1. F-43m AlSb with [Ge_Sb] = 1.1×10²¹ cm⁻³ (6.25% of Sb sites), neutral dopants in a periodic supercell, lattice constants fixed at the undoped r2SCAN+rVV10 values, without SOC: TASK on r2SCAN geometries (remark: not checked against measurements) ΔE_VBM (doped minus undoped, host cores aligned) 0.147 eV, retained spectral weight at the valence band maximum (VBM) 98 %, Ge contribution to the valence band maximum 6.6 %, energy shift of the bottom of the conduction band on doping, with the cores of the host atoms lined up 0.089 eV, spectral weight retained by the conduction band edge 100 %, germanium character of the conduction band edge 1.6 %
2. F-43m InSb containing 4.5×10²⁰ cm⁻³ of Si_In defects (3.12% of In sites), neutral dopants in a periodic supercell, lattice constants fixed at the undoped r2SCAN+rVV10 values, without SOC: DFT-r2SCAN (remark: not checked against measurements; the doped cell's gap is inverted) ΔE_VBM (doped minus undoped, host cores aligned) -0.047 eV, retained spectral weight at the valence band maximum (VBM) 98 %, Si contribution to the valence band maximum 0.2 %, energy shift of the bottom of the conduction band on doping, with the cores of the host atoms lined up -0.157 eV, spectral weight retained by the conduction band edge 89 %, silicon character of the conduction band edge 3.0 %
3. Sb-doped MgZnO2 (Pmc2₁) with 3.12% of the Mg sites replaced by Sb (6.6×10²⁰ cm⁻³), periodically doped ordered alloy, neutral impurities, r2SCAN cell parameters from before doping, excluding SOC: TASK on r2SCAN geometries (remark: not checked against measurements) ΔE_VBM (doped minus undoped, host cores aligned) 0.004 eV, retained spectral weight at the valence band maximum (VBM) 91 %, Sb contribution to the valence band maximum 0.0 %, energy shift of the bottom of the conduction band on doping, with the cores of the host atoms lined up 0.077 eV, spectral weight retained by the conduction band edge 92 %, antimony character of the conduction band edge 3.5 %
4. ZnS in the cubic F-43m structure with 6.25% of the Zn atoms replaced by Ga (1.6×10²¹ cm⁻³), neutral dopants in a periodic supercell, undoped r2SCAN lattice parameters, without SOC: HSE06 on r2SCAN geometries (remark: not checked against measurements) ΔE_VBM (doped minus undoped, host cores aligned) -0.025 eV, retained spectral weight at the valence band maximum (VBM) 99 %, Ga contribution to the valence band maximum 0.5 %, energy of the minority-spin valence band edge relative to the majority-spin edge 0.036 eV
5. BN in the cubic F-43m structure with 3.12% of the N atoms replaced by C (2.7×10²¹ cm⁻³), ordered neutral dopants, r2SCAN lattice parameters of the pristine host, site symmetry -43m, spin-orbit coupling neglected: DFT-r2SCAN (remark: not checked against measurements; another form is close in energy, and other methods may prefer it) ΔE_VBM (doped minus undoped, host cores aligned) 0.360 eV, retained spectral weight at the valence band maximum (VBM) 85 %, C contribution to the valence band maximum 11 %, energy shift of the bottom of the conduction band on doping, with the cores of the host atoms lined up 0.117 eV, spectral weight retained by the conduction band edge 99 %, carbon character of the conduction band edge 0.9 %
6. Zr-doped In2O3 (Ia-3, 4.8×10²⁰ cm⁻³, 1.56% of In sites substituted), neutral dopant in a periodic supercell, site coordinated by 6 O, undoped r2SCAN lattice parameters, site symmetry 2, without SOC: TASK on r2SCAN geometries (remark: not checked against measurements; another form is close in energy, and other methods may prefer it) ΔE_VBM (doped minus undoped, host cores aligned) -0.025 eV, retained spectral weight at the valence band maximum (VBM) 96 %, Zr contribution to the valence band maximum 0.0 %, energy shift of the bottom of the conduction band on doping, with the cores of the host atoms lined up 0.005 eV, spectral weight retained by the conduction band edge 99 %, zirconium character of the conduction band edge 0.2 %
7. F-43m GaSb containing 2.7×10²⁰ cm⁻³ of Si_Sb defects (1.56% of Sb sites), neutral dopants in a periodic supercell, lattice constants fixed at the undoped r2SCAN+rVV10 values, without SOC: DFT-r2SCAN (remark: not checked against measurements) ΔE_VBM (doped minus undoped, host cores aligned) 0.024 eV, retained spectral weight at the valence band maximum (VBM) 99 %, Si contribution to the valence band maximum 0.8 %, energy shift of the bottom of the conduction band on doping, with the cores of the host atoms lined up 0.022 eV, spectral weight retained by the conduction band edge 99 %, silicon character of the conduction band edge 0.5 %
8. GaAs (F-43m) with Sn on 6.25% of the As sites (1.4×10²¹ cm⁻³), periodic array of neutral dopants, at the undoped r2SCAN lattice, no spin-orbit coupling: DFT-r2SCAN (remark: not checked against measurements) ΔE_VBM (doped minus undoped, host cores aligned) 0.346 eV, retained spectral weight at the valence band maximum (VBM) 81 %, Sn contribution to the valence band maximum 15 %, energy shift of the bottom of the conduction band on doping, with the cores of the host atoms lined up 0.174 eV, spectral weight retained by the conduction band edge 89 %, tin character of the conduction band edge 1.4 %